Calculated properties

We ran r2SCAN on an O atom (bonded to 1 Ga and 2 Zn; to 1 In, 1 Ga and 2 Zn without the defect; 3.61 Å from the defect) at interstitial H (charge -1; as a hydroxyl; nearest metals Ga at 2.3 Å, Zn at 2.5 Å, Ga at 2.7 Å, Ga at 2.8 Å and Zn at 3.0 Å) in InGaZnO4 (amorphous, low density, 4.75 g/cm³) (remark: not checked against measurements; a learned potential made the glass; it may ionize in a larger cell; metals trap two of the electrons, and in HSE06 such forms are almost never as stable as charge +1; includes a lasting rearrangement of the glass; without the cell's charged background, about 0.2 eV higher per unit of positive charge; with the core hole its sign may differ) and found that its ΔE_B(O 1s, initial state) with respect to the pristine-film O average is -0.76 eV and its O 1s binding energy shift in the initial-state approximation, relative to the same atom without the defect is -0.54 eV.